Within r2SCAN on r2SCAN+rVV10 geometries, one Ar atom in Si-rich hydrogenated amorphous silicon nitride (a-SiN:H, 13 at.% H, Si52N56H16 supercell) (min.-energy site, 1 cell, d(center–nearest atom) = 2.11 Å in pristine glass, min. contact d(Ar···H) = 2.38 Å) (remark: not checked against measurements; the glass is a bond-switching model) is found to have a solution energy E_sol (gas-phase reference, negative = bound) of 0.58 eV.

One NO molecule in normal-density SiO2 continuous random network generated by bond switching (lowest-energy interstitial site of one cell, centre 3.1 Å from the nearest pristine host atom, shortest nonbonded contact O···O 2.92 Å) was studied in r2SCAN+rVV10 (remark: not checked against measurements; the glass is a bond-switching model; the search can miss sites where the gas takes an electron or reacts), where its solution energy E_sol (gas-phase reference, negative = bound) equals -0.35 eV and its zero-point energy (ZPE) contribution to the energy of solution equals 0.03 eV.

an extra Ir atom in amorphous GeSe (charge +1, Fermi level at mid-gap, mean over cells' lowest sites) was studied in r2SCAN+rVV10 on r2SCAN geometries (remark: not checked against measurements; a learned potential made the glass), where its solution energy relative to bulk Ir equals -0.67 eV and its formation energy with μ_Ir set to the energy of an isolated Ir atom equals -8.25 eV.

an interstitial Mo impurity in hydrogenated silicon carbonitride dielectric (amorphous SiCN:H, [H] = 21 at.%) (in the 0 charge state, mean over the most stable site of each cell) was studied in r²SCAN (remark: not checked against measurements; the glass is a bond-switching model; the guest binds to a flaw of the glass in some cells; the glass settled further in some cells), where its solution energy relative to bulk Mo equals 0.29 eV and its formation energy with μ_Mo set to the energy of an isolated Mo atom equals -5.33 eV.

Within optB86b-vdW on r2SCAN geometries, a Ga dopant on a Ru site in RuSi (Pm-3m, No. 221) (chemical potentials bounded by the elemental phases or spontaneous vacancy formation, competing compounds not considered) (remark: not checked against measurements; may not be converged with the cell's size) is found to have a solution energy of Ga under Ru-rich conditions, relative to bulk Ga of 3.28 eV and a solution energy of Ga under Si-rich conditions, relative to bulk Ga of 2.68 eV.

an extra Y atom in amorphous hydrogenated SiC (SiC:H) containing 42% H (in the 0 charge state, mean over the most stable site of each cell) was studied in r2SCAN+rVV10 on r2SCAN geometries (remark: not checked against measurements; the glass is a bond-switching model; charge or spin leaves the guest in some cells), where its solution energy relative to bulk Y equals 0.47 eV and its formation energy with μ_Y set to the energy of an isolated Y atom equals -3.86 eV.

an Zn atom inserted into amorphous Ti35Al15N50 (initially placed in the largest voids and relaxed, averaged over sites) was studied in PBEsol on r2SCAN geometries (remark: not checked against measurements; a learned potential made the glass), where its solution energy relative to bulk Zn equals 1.06 eV.

A Pd dopant on a Rh site in AlRh (Pm-3m, No. 221) was studied in r²SCAN (remark: not checked against measurements), where its solution energy of Pd relative to bulk Pd and bulk Rh equals 0.87 eV.

A Ta dopant on an Al site in AlOs (Pm-3m, No. 221) was studied in PBEsol on r2SCAN geometries (remark: not checked against measurements), where its solution energy of Ta relative to bulk Ta and bulk Al equals -0.63 eV.

An Au dopant on a C site in Ti2CN (I41/amd, No. 141) (alloy with ordered site occupancies) was studied in optB86b-vdW on r2SCAN geometries (remark: not checked against measurements), where its solution energy of Au relative to bulk Au and diamond equals 5.73 eV.

Cl at a vacancy trap on the N sublattice of NbN (P-6m2, No. 187) (Cl with 6 Nb and 8 N neighbors, including N vacancy formation, chemical potentials from gaseous Cl2 for Cl and the pure element for N) was studied in r2SCAN+rVV10 on rescaled r2SCAN geometries (remark: not checked against measurements), where its dissolution energy neglecting zero-point vibrations equals 4.35 eV and its ΔE_sol (with r2SCAN ZPE correction) equals 4.42 eV.

Within r²SCAN, an extra Sn atom in phosphosilicate glass with one P to eight Si (charge 0, mean over cells' lowest sites) (remark: not checked against measurements; the glass is a bond-switching model) is found to have a solution energy relative to bulk Sn of 1.35 eV and a formation energy with μ_Sn set to the energy of an isolated Sn atom of -1.78 eV.

Within PBEsol on r2SCAN geometries, an In dopant on a Ni site in Al3Ni2 (P-3m1, No. 164) (chemical potentials bounded by the elemental phases or spontaneous vacancy formation, competing compounds not considered) (remark: not checked against measurements) is found to have a solution energy of In under Ni-rich conditions, relative to bulk In of 2.84 eV and a solution energy of In under Al-rich conditions, relative to bulk In of 1.29 eV.

Within r2SCAN+rVV10 on rescaled r2SCAN geometries, F in an interstitial position in ZrC (Fm-3m, No. 225) (F at its most stable position, relative to F2 gas) (remark: not checked against measurements) is found to have a dissolution energy neglecting zero-point vibrations of -0.93 eV and a ΔE_sol (with r2SCAN ZPE correction) of -0.91 eV.

an Si atom inserted into amorphous Ni55W45 (initially placed in the largest voids and relaxed, averaged over sites) was studied in PBEsol on r2SCAN geometries (remark: not checked against measurements; a learned potential made the glass), where its solution energy relative to bulk Si equals -1.18 eV and its saddle-point solution energy of the lowest-barrier hop vs. bulk Si equals 0.38 eV.

Within r²SCAN, an Co atom inserted into amorphous Al2SiO5 (charge q = +3, EF − E_VBM = Eg/2, mean of the per-cell minimum-energy sites) (remark: not checked against measurements; a learned potential made the glass; charge or spin leaves the guest in some cells) is found to have a solution energy relative to bulk Co of 4.37 eV and a formation energy with μ_Co set to the energy of an isolated Co atom of -0.26 eV.